First-principles data

| Formula | Symmetry | Case | Theory | Result |
|---|---|---|---|---|
| Pd$_2$CoNiTi$_2$Si$_2$ | #6 | - | revPBE | DOS within ~0.2 eV of E$_F$ 0.673 states/eV per atom |
| ZrNiGe$_2$ | #31 | (010) in-plane biaxial strain of +2% | LDA | DOS within ~0.2 eV of E$_F$ 0.408 states/eV per atom; strain energy E$_s$ 8.310 meV/atom; direction-averaged in-plane stress σ$_{ip}$ (positive for tension) 4.192 GPa |